Simulation summary

Formula  Space group  System  Theory  Remark  Result
hexagonal titanium diboride  #191  AlB<sub>2</sub>-type phase, stretched in the [0001] direction under uniaxial stress conditions  r2SCAN  -  lateral strain normal to both the tensile axis and [2-1-10] at 1% elongation -0.1 %; lateral strain normal to both the tensile axis and [2-1-10] at 2.5% elongation -0.3 %; lateral strain normal to both the tensile axis and [2-1-10] at 5% elongation -0.6 %; lateral strain normal to both the tensile axis and [2-1-10] at 7.5% elongation -0.8 %; lateral strain normal to both the tensile axis and [2-1-10] at 10% elongation -1.0 %; lateral strain normal to both the tensile axis and [2-1-10] at 12.5% elongation -1.2 %
amorphous oxide of In and Ga in the atomic ratio 1:2  -  O atom (bonded to 3 Ga; 3.08 Å from the defect) at interstitial H (charge -1; as H on metal; nearest metals Ga at 1.7 Å, Ga at 1.9 Å, In at 3.3 Å, Ga at 3.4 Å and Ga at 3.4 Å)  HSE06 on r²SCAN geometries  such values missed their lab check; a learned potential made the glass; usually not the lowest form at this charge  C_Q(¹⁷O) 5.62 MHz